Computed values

La2PTe (P4/mmm, #123)
functional: r²SCAN
formation energy per atom: -1.8 eV per atom

Mo2LaSi2C (P4/mmm, #123)
functional: PBEsol
remark: without LO-TO splitting
maximum zone-center phonon frequency (no LO-TO splitting): 550 cm-1

bct Sn (I4/mmm, #139)
functional: HSE06
calculated band gap: 0.0 eV
experimental value: Sn (α): band gap 0.0 eV (300 K, direct)

GaBP2 (P3m1, #156), (0001)-plane biaxial strain: +1.5%
functional: revTPSS
volume: 16 Å^3/atom